Simulation summary

crystal & symmetry & method & result \\
\hline
La2Ag3AuAl4 intermetallic & P-4m2, tetragonal & DFT (r2SCAN) & resistivity × MFP, worst axis 20.3 ×10⁻¹⁶ Ω m² \\
lanthanum americium nitride (LaAm3N4) & Cmmm, orthorhombic & DFT (r2SCAN) & resistivity × MFP, worst axis 46.2 ×10⁻¹⁶ Ω m²; transport spin polarization 100 % \\
AgGa6Al2 intermetallic & P-6m2, hexagonal & DFT (r2SCAN) & resistivity × MFP, worst axis 7.76 ×10⁻¹⁶ Ω m² \\
Ir3Pt intermetallic & P4/mmm, tetragonal & DFT (r2SCAN) & resistivity × MFP, worst axis 6.37 ×10⁻¹⁶ Ω m² \\
FeCuZn intermetallic & I4mm, tetragonal & DFT (r2SCAN) & resistivity × MFP, worst axis 9.66 ×10⁻¹⁶ Ω m²; transport spin polarization 57 % \\
Sr2PdZn3 intermetallic & Pmm2, orthorhombic & DFT (r2SCAN) & resistivity × MFP, worst axis 18.3 ×10⁻¹⁶ Ω m² \\
BaAg4Zn4 intermetallic & I4/m, tetragonal & DFT (r2SCAN) & resistivity × MFP, worst axis 20.3 ×10⁻¹⁶ Ω m² \\
Sc3PSe2 & Immm & DFT (r2SCAN) & resistivity × MFP, worst axis 30.3 ×10⁻¹⁶ Ω m² \\